Q: What does r2SCAN give for the Σ7 (21-30)[0001] symmetric tilt grain boundary in hcp Ru (tensile test perpendicular to the GB plane at 0 K with fixed in-plane lattice parameters, 54-site bicrystal 4.3 Å wide at its narrowest, GBs 12 Å apart, E<sub>cut</sub> = 450 eV) (remark: not checked against measurements; usually a few % past an instability)?
A: The highest normal stress reached in ideal tensile deformation is 30.7 GPa.